Computed values

An O atom (bonded to 4 In; 3.12 Å from the defect) at an O vacancy with one H 3.5 Å away (charge -1; as H on metal; the missing O was bonded to 2 In and 1 Ga; the metals nearest to the vacant site are In at 1.7 Å, In at 1.8 Å, In at 2.1 Å, In at 3.0 Å and In at 3.6 Å) in amorphous In-Ga-Zn-O (In:Ga:Zn = 4:1:1) was studied in LAK on r²SCAN geometries (remark: such values missed their lab check; a learned potential made the glass; it may ionize in a larger cell; metals trap two of the electrons, and in HSE06 such forms are almost never as stable as charge +1), where its C_Q (e²qQ/h) of ¹⁷O equals -2.98 MHz. An O atom (bonded to 2 Ga and 1 Zn; 3.62 Å from the defect) at an O vacancy (charge 0; the missing O was bonded to 1 Ga and 3 Zn; nearest metals Ga at 1.4 Å, Zn at 2.0 Å, Zn at 2.4 Å, Zn at 2.5 Å and Ga at 3.4 Å) in a-Ga-Zn-O (cation ratio Ga:Zn = 1:2) was studied in HSE06 on r²SCAN geometries (remark: such values missed their lab check; a learned potential made the glass; includes a lasting rearrangement of the glass), where its C_Q (e²qQ/h) of ¹⁷O equals 5.23 MHz. Within LAK on r²SCAN geometries, an O atom (bonded to 3 In and 1 Zn; 2.74 Å from the defect) at an O vacancy holding one H (charge +1; as H on metal; the missing O was bonded to 3 In; nearest metals In at 1.9 Å, In at 2.0 Å, In at 2.1 Å, In at 3.6 Å and In at 3.7 Å) in a-In-Zn-O (cation ratio In:Zn = 5:1) (remark: such values missed their lab check; a learned potential made the glass; the sign means little, as η is near 1) is found to have a C_Q (e²qQ/h) of ¹⁷O of 2.80 MHz. Within LAK on r²SCAN geometries, an O atom (bonded to 1 Ga and 2 Zn at 1.82 to 2.01 Å) in a-Ga-Zn-O (cation ratio Ga:Zn = 5:1) (defect-free, quenched sample 6) (remark: such values missed their lab check; a learned potential made the glass) is found to have a C_Q (e²qQ/h) of ¹⁷O of 4.96 MHz.